Calculated properties

Crystal & System & Theory & Remark & Quadrupole interaction constant C_Q of the ⁷¹Ga nucleus [MHz] \\
\hline
amorphous ternary oxide containing indium and gallium in a mole ratio of 1 to 5 & Ga atom (bonded to 4 O; to 5 O without the defect; 3.97 Å from the defect) at an O vacancy (charge +2; the missing O was bonded to 3 Ga; nearest metals Ga at 2.1 Å, Ga at 2.4 Å, Ga at 3.0 Å, Ga at 3.1 Å and Ga at 3.6 Å) & HSE06 on r2SCAN geometries & such values missed their lab check; a learned potential made the glass; includes a lasting rearrangement of the glass & 27.5 \\